crystal, method, remark, thermodynamic energy threshold E_thr at 0 K [eV]
Ca⁺ + O + 2e⁻ channel of gas-phase CaO electron ionization, r2SCAN-D4//ωB97X-D3(BJ), not checked against measurements, 10.54